Simulation summary

Compound, Space group, Functional, Remark, ΔE_mix vs. Pm Zn6S2Se3Te and Pm Mg6S2Se3Te [meV per atom]
Mg3Zn3S2Se3Te, No. 6, DFT (LDA), doubtful: it includes the strain energy of another functional's geometry, 21.06
MgZn5S2Se3Te, No. 6, DFT (LDA), doubtful: it includes the strain energy of another functional's geometry, 20.43